DFT results

Ta$_{13}$Mo$_3$ (space group #38) by r2SCAN → DOS near E$_F$ (about ±0.4 eV) 1.081 states/eV per atom
HfSnGe2O8 (space group Imm2) by PBEsol → electron effective mass m* 0.26 m_0
(110) HfZrAuAg surface (space group #99), 12.2 Å slab by LDA → vacuum work function 4.51 eV
ScIn$_2$Ga$_2$N$_5$ (space group #160), neutral interstitial F atom (F$_{i}$), 30 atoms per supercell, pure elements as reference by HSE06 (remark: doubtful: it includes the strain energy of another functional's geometry) → defect formation energy 0.30 eV
BaCa (space group #129) by PBEsol → DOS near E$_F$ (about ±0.2 eV) 1.198 states/eV per atom, average v$_F$ 2.111 10⁵ m/s
(11$\bar{2}$0) TaWCN surface (space group #187), 5.8 Å slab by HSE06 → calculated energy gap 0.00 eV
HgHI (space group #1), nanosheet, 1 monolayer by r²SCAN+D3(BJ) → IP 6.41 eV
Co2Pt6Ni (space group Fmmm), (010) surface, 16.8 Å film by r²SCAN+rVV10 → vacuum work function 5.44 eV
Pb$_5$S$_2$I$_6$ (space group #12), nanosheet, 1 monolayer by HSE06 → electron effective mass m* 0.39 m_0
barium sulfide (space group #166), neutral vacancy on the S sublattice (VS), +0.8% biaxial strain in the (111) plane, 32-atom supercell by HSE12 (remark: doubtful: the run may have ended in a false, metastable or unconverged electronic or spin state) → calculated largest E$_g$ near the Fermi energy 1.771 eV, total spin magnetic moment of the cell 2 μ_B, largest local spin magnetic moment μ$_{spin}$ 0.021 μ_B; vs measured: undoped BaS (NaCl type, Fm-3m): band gap 3.81 eV (single crystal, 2 K, indirect, X conduction band to Γ valence band)
(10$\bar{1}$0) YSc$_3$Ni$_4$ surface (space group #166), 3.8 Å slab by GAM → vacuum work function 2.61 eV
corundum-type titanium(III) oxide, Mn substitutional on Ti (MnTi), substituted fraction x = 1/16 by HSE12s (remark: doubtful: the run may have ended in a false, metastable or unconverged electronic or spin state) → total spin magnetic moment of the cell 3 μ_B
Mg$_2$ZnHgSe$_2$Te$_2$ (space group #38) by HSE06 → calculated energy gap 1.68 eV
Pd$_6$Cu$_2$Ge (space group #12) by r2SCAN → volume 14.2 Å^3/atom
NaAuTe (space group #194), Pb substitutional on Au (PbAu), substituted fraction x = 1/8 by r2SCAN (remark: doubtful) → substitutional energy 1.14 eV
Sc$_2$Bi$_2$Sb$_2$Te$_9$ (space group #8) by HSE06+D3(BJ) → calculated energy gap 0.99 eV
cubic perovskite BaFeO$_3$, Sb substitutional on Fe (SbFe), substituted fraction x = 1/7 by LDA (remark: doubtful: it includes the strain energy of another functional's geometry) → substitutional energy 0.11 eV
calcium metagermanate perovskite (space group #62), As substitutional on Ge (AsGe), substituted fraction x = 1/8 by HSE06 → calculated largest E$_g$ near the Fermi energy 3.039 eV, calculated energy gap between occupied and unoccupied states 0.000 eV
Ca$_2$Hf$_3$ZrIr$_4$ (space group #21) by MS2 (remark: doubtful: it includes the strain energy of another functional's geometry) → ΔE$_f$ -0.66 eV per atom
Ti$_2$Al (space group #139), Pb substitutional on Al (PbAl), substituted fraction x = 1/9 by r²SCAN-L (remark: doubtful: it includes the strain energy of another functional's geometry) → substitutional energy 1.15 eV
AgLiCdSiSe$_4$ (space group #82) by r2SCAN → ΔE$_f$ -0.71 eV per atom
(100) ZrNi$_5$B$_2$ surface (space group #71), 8.4 Å slab by HSE03 → DOS near E$_F$ (about ±0.2 eV) 0.319 states/eV per atom
MoW$_5$Al$_8$ (space group #65) by PET-MAD-S 1.6 (machine-learned potential) → elastic Debye temperature θ$_D$ 387.7 K
Ir3Ni3GeSi5 (space group Pmm2) by PBEsol+DMFT → maximum dynamically screened moment of a d shell in the paramagnetic state 0.030 μ_B, maximum short-time (τ = 0) d-shell moment 0.974 μ_B, mass enhancement m*/m 1.052